La2Pt3ZnSb4 (P-4m2)
functional: WC
remark: doubtful: it includes the strain energy of another functional's geometry
energy of formation: -0.71 eV/atom

Ca$_{2}$CuAgCoO$_{2}$S$_{2}$ (I$\bar{4}$m2)
functional: PBEsol
energy of formation: -1.35 eV/atom